1. 4H-decorated Si vacancy near the HfO2/Si(001) interface, distance from interface 1 3.1 Å, within Si, upper (001) face adjoining HfO2: DFT-r2SCAN (remark: one site in one model; includes a wider rearrangement of the stack; the carrier is trapped on other atoms nearby; its depth differs with its charge; not checked against measurements) binding energy (positive if bound) relative to 4 free H atoms (charge +1 before and after) 11.52 eV
2. Si vacancy decorated with 4 H atoms near the interface of SiO2 on Si-strained Si0.75Ge0.25(110), d_int = 2.9 Å (in Si0.75Ge0.25, from interface #1): HISS (remark: one site in one model; not checked against measurements) binding energy (positive if bound) relative to 4 free H atoms (Fermi level at the CBM of Si0.75Ge0.25) 10.90 eV